GW (G0W0@PBEsol) predicts that rock-salt CaSe in Fm-3m has a calculated E<sub>g</sub>^dir of 4.498 eV. When it is measured, the smallest direct gap is 4.9 eV (NaCl type, single crystal, 2 K, direct gap at X point).
r2SCAN+D3(BJ) gives TiF<sub>2</sub>Cl<sub>2</sub> in Cmmm, #65 (+1% biaxial strain in (010), no Poisson relaxation) a calculated E<sub>g</sub>^dir of 1.652 eV.
r2SCAN+rVV10 predicts that HfSn2GeO8 in Pm (on the lattice of HfTi2GeO8) has a calculated E<sub>g</sub>^dir of 3.013 eV.
DFT-PBE gives Sn<sub>3</sub>Ge<sub>3</sub>N<sub>8</sub> in R3, #146 a calculated E<sub>g</sub>^dir of 0.501 eV.